Computed values

formula & symmetry & case & theory & remark & electron affinity (EA) [eV] \\
\hline
CsScMnBr$_{6}$(11-20) slab & P312, trigonal & 10.2 Å thick film & r²SCAN & - & 3.56 \\
BeGeN2 & - & (110) film, about 7 Å thick (on the ordered crystal's own axes), with Cd for the outermost Be & rVV10 & - & 4.02 \\
CuAlSSe & Cc & (010) surface, 3.8 Å film & PBEsol & - & 3.37 \\
Zn3SSeTe & Imm2 & (100) surface, 8.1 Å film & HSE06@PBE & - & 3.43 \\
InAl$_{3}$N$_{2}$P$_{2}$(11-20) slab & P3m1, trigonal & 8.8 Å thick film & SOGGA & - & 4.19 \\
KLiPdCl$_{6}$(11-20) slab & P312, trigonal & 6.3 Å thick film & HISS & - & 4.93 \\
BeHg$_{4}$Te$_{5}$ & - & (010)-cut slab, thickness t ≈ 9 Å (ordered-cell indices), Se substitution at the outermost Te sites & GAM & - & 4.38 \\
Ni4ZnO5 & - & (001) film, about 7 Å thick ({110} on the underlying cubic axes), with Mn for the outermost Ni & HSE06 & doubtful & 3.11 \\